Computed values

With mBEEF, we obtain for CdHg3Se4 (space group Pm-3m, No. 221) (remark: doubtful: the cell and its end members may not have kept one structure) a ΔH_mix relative to CdSe (Fm-3m) and HgSe (Fm-3m) of 1.822 meV atom⁻¹.